According to r2SCAN+rVV10, In2SnAs3 (indium tin arsenide) (space group Imm2) has a D(EF) with spin-orbit interaction of 0.21 per eV per atom. According to r²SCAN, the Mg-Zr-Pt-Zn compound MgZrPt2Zn2 (space group P-3m1) has a D(EF) with spin-orbit interaction of 0.50 per eV per atom and a cohesive energy including spin-orbit coupling of 4.13 eV per atom. According to r²SCAN, TiPt2Zn3 (space group C2/m) has a D(EF) with spin-orbit interaction of 0.29 per eV per atom and a cohesive energy including spin-orbit coupling of 3.84 eV per atom. According to r2SCAN+rVV10, YCu2Te3 (space group C2/m) has a D(EF) with spin-orbit interaction of 0.41 per eV per atom. According to r²SCAN, the Ta-Ni-Rh compound TaNi2Rh (space group Amm2) has a D(EF) with spin-orbit interaction of 0.30 per eV per atom and a cohesive energy including spin-orbit coupling of 5.92 eV per atom. According to r2SCAN+U, SrAcNiO4 (strontium actinium nickel oxide) (space group I4mm) has a D(EF) with spin-orbit interaction of 0.13 per eV per atom. According to r2SCAN+rVV10, the Ca-Ag-Bi compound Ca3AgBi3 (space group C2/m) has a D(EF) with spin-orbit interaction of 0.14 per eV per atom. At the r²SCAN level, MgTa3Ru4 (space group Pmmm) shows a D(EF) with spin-orbit interaction of 0.37 per eV per atom and a cohesive energy including spin-orbit coupling of 6.54 eV per atom. According to r²SCAN, Sc10In3Sb3 (scandium indium antimonide) (space group P-62m) has a D(EF) with spin-orbit interaction of 0.51 per eV per atom. According to r²SCAN, La2Co3PtAs4 (lanthanum cobalt platinum arsenide) (space group P-4m2) has a D(EF) with spin-orbit interaction of 0.38 per eV per atom. According to r²SCAN, the Pd-Pt-Ag compound Pd2PtAg (space group Cmmm) has a D(EF) with spin-orbit interaction of 0.98 per eV per atom. According to r²SCAN, the Sr-Ag-In-Sn compound Sr2Ag4In3Sn (space group P-4m2) has a D(EF) with spin-orbit interaction of 0.44 per eV per atom. At the r2SCAN+rVV10 level, HgNp2Cl7 (mercury neptunium chloride) (space group Cmmm) shows a D(EF) with spin-orbit interaction of 0.96 per eV per atom. At the r²SCAN level, the Ba-Pt-Sn compound BaPt4Sn2 (space group I4/mcm) shows a D(EF) with spin-orbit interaction of 0.47 per eV per atom. According to r²SCAN, the Ca-In-Sn compound Ca2In3Sn4 (space group C2/m) has a D(EF) with spin-orbit interaction of 0.37 per eV per atom. At the r²SCAN level, the Mn-Au-Al compound MnAu5Al (space group P4/mmm) shows a D(EF) with spin-orbit interaction of 0.32 per eV per atom. According to r2SCAN+rVV10, HgSc2Se4 (space group Fd-3m) has a D(EF) with spin-orbit interaction of 0.011 per eV per atom. According to r²SCAN, LaIr2Sb2 (space group P4/nmm) has a D(EF) with spin-orbit interaction of 0.59 per eV per atom. According to r2SCAN+rVV10, RbRhIrSb2 (rubidium rhodium iridium antimonide) (space group I-4m2) has a D(EF) with spin-orbit interaction of 0.30 per eV per atom. At the r²SCAN level, AgTa2O6 (silver tantalum oxide) (space group P4/mmm) shows a D(EF) with spin-orbit interaction of 0.51 per eV per atom. According to r²SCAN, AuCu3-type GdSn3 has a D(EF) with spin-orbit interaction of 0.60 per eV per atom. According to r²SCAN, the Ca-Y-Au compound CaY4Au5 (space group P4/mmm) has a D(EF) with spin-orbit interaction of 0.50 per eV per atom. At the r²SCAN level, the Cs-Au-Ga compound Cs3Au3Ga (space group C2/m) shows a D(EF) with spin-orbit interaction of 0.38 per eV per atom. According to r²SCAN, La3Au2Ge2 (lanthanum gold germanide) (space group C2/m) has a D(EF) with spin-orbit interaction of 0.85 per eV per atom.